Simulation summary

C$_{18}$H$_{48}$Ge$_5$ (R3, no. 146); r2SCAN+rVV10; electron effective mass m* 0.89 mₑ
Cs2HgPdCl6 (I4/mmm); r2SCAN+rVV10; electron effective mass m* 0.81 mₑ
AgBrF3 (P1); r2SCAN+rVV10; electron effective mass m* 2.30 mₑ
Sr3In2(SeO3)6 (R-3c); r2SCAN; electron effective mass m* 1.60 mₑ
SbOCl (C2/m); r2SCAN+rVV10; electron effective mass m* 0.87 mₑ
SnSbO$_4$ (Cmmm, no. 65); r2SCAN; electron effective mass m* 0.71 mₑ
TlPTeO$_5$ (P$\bar{1}$, no. 2); r2SCAN; electron effective mass m* 1.00 mₑ
C16H23N3O6 (P1); r2SCAN+rVV10; electron effective mass m* 5.70 mₑ
CsPO$_2$S (P$\bar{1}$, no. 2); r2SCAN+rVV10; electron effective mass m* 0.50 mₑ
Os$_2$OBr$_8$ (C2/m, no. 12); r2SCAN+rVV10; electron effective mass m* 3.20 mₑ
Cs2PbPuO6 (C2/m); r2SCAN; electron effective mass m* 29.00 mₑ
SnNTe (P2$_1$/c, no. 14); r2SCAN+rVV10; electron effective mass m* 0.17 mₑ
Nb$_3$O$_7$F (Cm, no. 8); r2SCAN; electron effective mass m* 1.10 mₑ
Na$_2$SrZn$_2$S$_4$ (C2/m, no. 12); r2SCAN; electron effective mass m* 0.30 mₑ
SrNbSi2O7 (C2); r2SCAN; electron effective mass m* 6.00 mₑ
TiTaVO6 (P42nm); r2SCAN+U; electron effective mass m* 5.60 mₑ